First-principles data

Compound & Symmetry & System & Method & Result \\
\hline
CdSb2O6 & P-31m & - & DFT-r2SCAN & density 6.49 g/cm³; energy above competing phases -47 meV/atom; cohesive energy 4.12 eV/atom \\
NaFe(TeO$_3$)$_2$ & Pbca, no. 61 & - & r²SCAN+U & calculated least direct gap 2.52 eV; calculated band gap with spin-orbit coupling 2.46 eV \\
Hf$_5$Te$_4$ (hafnium telluride) & I4/m, no. 87 & - & r²SCAN+rVV10 & formation energy -0.75 eV per atom \\
Pt$_7$Sb$_3$ (platinum antimonide) & I4/mmm, no. 139 & - & DFT-r2SCAN & formation energy -0.26 eV per atom \\
CdZnGeS$_4$ & I$\bar{4}$, no. 82 & - & DFT-r2SCAN & volume 22.4 Å³ per atom \\
AgCd2AlSe2S2 & Cm & neutral Se vacancy, Se-rich & r²SCAN+rVV10 & formation energy 1.27 eV \\
Th-Pt compound ThPt$_2$ & I4/mmm, no. 139 & - & r²SCAN+rVV10 & magnetic moment 0.00 μB per atom \\
Pt-Cu compound Pt$_2$Cu & P$\bar{3}$m1, no. 164 & - & DFT-r2SCAN & density 17.69 g/cm³; energy above competing phases 33 meV/atom; cohesive energy 5.21 eV/atom; states at Fermi level 0.98 per eV per atom \\